Calculated properties

Q: What does LDA give for body-centered tetragonal indium?
A: The density of electronic states g(E) within roughly 0.2 eV on either side of the Fermi level is 0.464 states/eV per atom and the average electron speed at the Fermi level is 14.11 10⁵ m/s.

Q: What does LAK give for InNi2La2 [#127]?
A: The density of electronic states g(E) within roughly 0.2 eV on either side of the Fermi level is 0.669 states/eV per atom.

Task: estimate the PBE result for ZrHf3C3N [#47].
Answer: density of electronic states g(E) within roughly 0.2 eV on either side of the Fermi level 0.182 states/eV per atom

Q: What does r2SCAN give for CrWN2 [#156] (in the unit cell of WMoN2)?
A: The density of electronic states g(E) within roughly 0.2 eV on either side of the Fermi level is 0.226 states/eV per atom, the electron spin polarization in an energy window around EF is 33.43 % and the max. atomic spin moment ms is 1.878 Bohr magnetons.